Q: What does WC give for neutral V_{Al} (2-fold site) in tetragonal FeAl5 in I4/mcm (Al-rich case, periodic cell with 24 atoms) (remark: doubtful: it includes the strain energy of another functional's geometry)?
A: The formation energy is 2.08 eV.

Task: estimate the PET-OMAD-S (machine-learned potential) result for neutral V_{Nb} (16-fold site) in hexagonal NbCo in P6_3/mmc (Nb-rich case, periodic cell with 36 atoms).
Answer: formation energy 2.43 eV

Task: estimate the MACE-MPA-0 (machine-learned potential) result for neutral V_{Si} in monoclinic Ti8PdSi2Sb4 in C2 (relative to the pure elements, supercell of 30 atoms).
Answer: formation energy 3.34 eV

Q: What does HSE06 give for neutral V_{Si} (site 1 of 8) in monoclinic Zr3Ti4NiSi8 in Pm (relative to the pure elements, supercell of 32 atoms) (remark: doubtful: it includes the strain energy of another functional's geometry)?
A: The formation energy is 3.15 eV.

Task: estimate the r2SCAN+D3(BJ)-ATM result for neutral O_{i} in tetragonal Cu2AsO4 in I4_1/amd (relative to the pure elements, supercell of 28 atoms) (remark: doubtful: it includes the strain energy of another functional's geometry).
Answer: formation energy 0.70 eV

Q: What does vdW-DF2 give for a neutral K vacancy in K2CdN12 in C2/m (45-atom cell, from the pure elements) (remark: doubtful: it includes the strain energy of another functional's geometry)?
A: The formation energy is 4.38 eV.

Task: estimate the HSE06 result for neutral Ag_{Cu} (next to 6 Ag and 6 Cu) in tetragonal Ag2Cu3 in P4_2/m (Ag-rich case, periodic cell with 30 atoms) (remark: doubtful: it includes the strain energy of another functional's geometry).
Answer: formation energy 0.38 eV

Q: What does PBEsol give for neutral As_{i} in monoclinic Al6P4AsSb in Pm (relative to the pure elements, supercell of 48 atoms) (remark: doubtful)?
A: The formation energy is 2.79 eV.

Task: estimate the MACE-MPA-0 (machine-learned potential) result for neutral Mg_{Zn} (site 1 of 2) in orthorhombic MgCd4Zn2Te7 in Imm2 (relative to the pure elements, supercell of 28 atoms).
Answer: formation energy -0.80 eV

Task: estimate the HSE06 result for neutral V_{Cu} in tetragonal AgCu2I4 in P-42m (relative to the pure elements, supercell of 28 atoms) (remark: doubtful: it includes the strain energy of another functional's geometry).
Answer: formation energy 1.70 eV

Q: What does PBEsol give for neutral V_{F} in cubic silver trifluoride in Im-3 (F-rich case, periodic cell with 32 atoms)?
A: The formation energy is 1.46 eV.

Q: What does r2SCAN+rVV10 give for a neutral O vacancy (site 3 of 3) in K2BaCuN6O12 in Fmmm (44-atom cell, from the pure elements) (remark: doubtful: it includes the strain energy of another functional's geometry)?
A: The formation energy is 2.13 eV.

Task: estimate the PBEsol result for neutral Ge_{i} in orthorhombic GeSi8C in Imm2 (relative to the pure elements, supercell of 50 atoms) (remark: doubtful: a reported test of magnetic order or of stability may not show what is said of it).
Answer: formation energy -1.06 eV

Task: estimate the MACE-MPA-0 (machine-learned potential) result for a neutral S vacancy (site 1 of 3) in Li2SnGeS4 in Cm (32-atom cell, from the pure elements).
Answer: formation energy 1.80 eV

Task: estimate the SevenNet-0+D3(BJ) (machine-learned potential) result for neutral Te_{S} (site 5 of 5) in monoclinic Mo4S5Te3 in Pm (relative to the pure elements, supercell of 24 atoms).
Answer: formation energy 1.06 eV

Task: estimate the PBEsol result for neutral As_{P} (site 3 of 3) in monoclinic Ga3Al3P5As in P2 (relative to the pure elements, supercell of 24 atoms).
Answer: formation energy 0.28 eV